Computed values

## GaCo2Cr (space group P4/mmm, no. 123)
PBEsol results
density of states N(E) averaged over approximately EF ± 0.4 eV: 0.862 states/eV per atom

## Al2Cs2As2O9 (space group P-1, no. 2), Ge incorporated on the As sublattice (GeAs), substituted fraction x = 1/4
r2SCAN+rVV10 results
net spin magnetisation per cell: 1 μB
largest atomic spin magnetic moment: 0.654 μB

## rhombohedral KNbO3 (space group R3m)
DD-PBE0 results
calculated electronic band gap: 3.63 eV

## AlTaTiN (space group P-6m2, no. 187), neutral vacant N site (VN), 32-site supercell, all Δμ = 0 relative to the elemental phases
PBEsol results
remark: doubtful
energy of formation: 3.38 eV

## Gd2S3-type Y2O3 (space group Pnma), (001) surface, 19.2 Å film
r2SCAN+rVV10 results
specific surface energy: 2.28 J/m^2
experiment: Y2O3 (cubic, Ia-3): mean surface energy 1.66 J/m² (surface enthalpy)

## WLiRbO4(100) (space group I-4, no. 82), 11.5 Å thick layer
r2SCAN+D3(BJ) results
CBM depth below vacuum: 1.91 eV

## La4CaTe5 (space group I4/mmm, no. 139), neutral vacant La site (VLa) (site 1 of 2), cell size N_atoms = 50
r²SCAN results
density of states N(E) averaged over approximately EF ± 0.4 eV: 0.523 states/eV per atom

## Al2B3As3Sb2(010) (space group Imm2, no. 44), 7.5 Å thick layer
HSE06 results
remark: doubtful: the cells may differ in a second way, such as a distortion that only some of them made, so their differences needn't come from the stated change
work function Φ: 4.43 eV

## HgCd2MgTe4(11-20) (space group R3m, no. 160), 6.9 Å thick layer
HISS results
calculated smallest direct gap: 2.432 eV

## Pd2Ni2ZrHf2As4 (space group Fmm2, no. 42)
r2SCAN+rVV10 results
average electron effective mass: 0.88 m_0

## AlAuCaSr(010) (space group Amm2, no. 38), 6.5 Å thick layer
HSE06 results
remark: doubtful
density of states N(E) averaged over approximately EF ± 0.2 eV: 0.750 states/eV per atom

## La2CaAs2(100) (space group P4/mbm, no. 127), 8.0 Å thick layer
HSE06 results
calculated electronic band gap: 0.00 eV